Computed values

crystal	system	method	remark	onset of the O K-edge absorption (where the cross-section reaches 0.25 Mb) [eV]	centroid of the O K-edge absorption (over 528 to 548 eV) [eV]	peak energy of the O K-edge absorption (1st of 3 peaks) [eV]	peak energy of the O K-edge absorption (2nd of 3 peaks) [eV]	peak energy of the O K-edge absorption (3rd of 3 peaks) [eV]
low-density amorphous InGaZnO₄ (4.75 g/cm³)	O atom (neighbours Zn at 1.87 Å (which has 3 O), Zn at 1.95 Å (4 O), Ga at 2.04 Å (3 O); 2.96 Å from the defect) at an O vacancy (charge 0; the missing O was bonded to 1 In and 2 Ga; nearest metals Ga at 1.5 Å, In at 1.9 Å, Ga at 2.7 Å, Zn at 3.2 Å and Zn at 3.3 Å), 1 eV broadening, energy scale calibrated to ZnO's measured peak	LAK with a full core hole on r2SCAN geometries	such values missed their lab check; a learned potential made the glass	531.50	538.37	532.8	536.5	538.9